hexagonal TaGe [P63/mmc], optimized at 4 GPa, initially NiAs-type | r2SCAN | DOS near EF (about ±0.2 eV) 0.416 states/eV per atom | Fermi velocity averaged over the Fermi surface 6.283 10⁵ m/s